First-principles data

According to B3LYP-D4/C-PCM, the aqueous cleavage of the Sn-O bond of Sn(CH3)(OH)2-OSn(OH)2CH3 (a cluster model of a tin-oxo resist) by NH3 (3 further explicit waters, etchant at 1 mol/L, a path on which the metal first binds the new group) (remark: this method missed its lab check; the metal has fewer neighbors than in many solids, so may react far more easily than its film; the metal may hold too few waters; ωB97M-V's barriers on metals are below measured ones; forms with a further bridge, which can be much lower, were left out) has a Gibbs free energy increase at 25 °C between the two points that define the ωB97M-V barrier of 28.3 kJ mol⁻¹.

According to ωB97X-D3(BJ), gaseous tBuBr⁺ (doublet, in loosely held pieces, cation of: tert-butyl bromide) has a Br partial atomic charge (Hirshfeld) of 0.14 e and a Hirshfeld spin population on the Br atom of 0.99.

At the HSE level, defect complex of N_O and H near the interface of amorphous HfO₂ on amorphous InGa₃Zn₂O₈ (at a depth of 6.4 Å in amorphous InGa₃Zn₂O₈ from interface 1) (remark: one site in one model; a metastable level; the passivant doesn't stay bonded at the defect; its depth differs with its charge; this method missed its lab check) shows a thermodynamic charge-state transition energy (+1/0) measured from the valence band top of amorphous InGa₃Zn₂O₈ of 0.93 eV.

At the r2SCAN+rVV10//rev-vdW-DF2 level, Ru(CH2C(CH)CH2)(CO)3 adsorbed on Ru(0001) precovered with 12.6 O per nm² (in-plane cell area 1.59 nm²) (remark: the same calculation in rev-vdW-DF2 missed its lab check on clean surfaces) shows a formation energy w.r.t. Ru(s) + CH₄(g) + H₂O(g) + H₂(g) of 11.62 eV.

According to optB88-vdW//r2SCAN+rVV10, the reaction MoOF4 → MoF4* + O* at a full inhibitor layer of butanethiol (bound by BuSH → C4H9S* + ½ H2; 5.9 per nm²), less one molecule per cell, on clean Mo(110) (A = 1.54 nm² per cell) (remark: not checked against measurements; the inhibitors move aside, over an unknown barrier; the top may be a constrained point on the way into the layer) has a transition-state energy relative to the separated reactants of -1.22 eV and an inhibitor-induced shift in transition-state energy (inhibited minus uninhibited surface, each at its best site) of 2.35 eV.

At the ωB97X-D3(BJ) level, the transition state of the gas-phase oxidative addition Rh(acac) + Si2H6 → Rh(SiH3)2(acac) (singlet path, step 2 of 2; acac: acetylacetonate) shows a breaking Si–Si bond length of 2.66 angstrom, a Mayer bond order of the breaking Si–Si bond of 0.43, a Rh-Si distance, shorter of the reaction's new bonds of 2.12 angstrom, a rhodium–silicon Mayer bond order for the shorter bond formed during the reaction of 1.14, a Rh···Si separation for the longer bond made in the reaction of 2.35 angstrom and a Mayer bond order (MBO) of the longer Rh–Si bond made in the reaction of 0.76.

At the rev-vdW-DF2 level, the elementary step CH₃CC* + * → CH₂CC* + H* on W(110) (remark: this method missed its lab check) shows an activation energy from the adsorbed reactant of 0.71 eV.

According to r2SCAN+rVV10, an antiparallel bilayer of WSe2 in AbA BaB stacking (stacking sequence read from the bottom up, capital letters denote anions) (remark: not checked against measurements) has a calculated band-gap energy of 1.52 eV.

At the RPBE//rev-vdW-DF2 level, the reaction Ti(N(CH3)2)2(NH)Cl2* → Ti(N(CH3)2)2(NH)Cl* + Cl* on N/Ti-terminated TiN(100) shows an activation energy from the adsorbed reactant of 0.45 eV.

According to binary-encounter-Bethe (BEB) theory on Hartree-Fock orbitals with an ωB97M-V threshold, gaseous MoCl5(NMe3) (name: pentachloro(trimethylamine)molybdenum) (remark: not checked against measurements; its ionization threshold is unsure; Hartree-Fock's electronic state may differ from DFT's) has a total ionisation cross section σ_ion for 70 eV electrons of 29.5 Å², a total ionisation cross section σ_ion for 100 eV electrons of 28.7 Å², a total ionisation cross section σ_ion for 200 eV electrons of 22.6 Å², a total ionisation cross section σ_ion for 500 eV electrons of 13.2 Å² and a total ionisation cross section σ_ion for 1000 eV electrons of 7.96 Å².

According to RPBE//r2SCAN+rVV10, the removal of one surface atom as InCl(g) on InP(110) surface carrying 1.4 adsorbed chlorine atoms per nm², with no adsorbates beforehand (surface area of 1.47 nm² per cell) (remark: not checked against measurements; an upper bound) has a removal energy of the most easily removed site found, with surface species providing any ligands of 1.48 eV.

At the HSE06-D3(BJ)//r2SCAN+rVV10 level, the reaction H2O(g) → OH* + H* (dissociative adsorption; OH goes to the Al atom and H to the N atom) at two bonded surface atoms (bare Al and bare N) on clean AlN(10-10) (1.23 nm² cell) (remark: not checked against measurements) shows a product energy referenced to the separated reactants of -3.14 eV.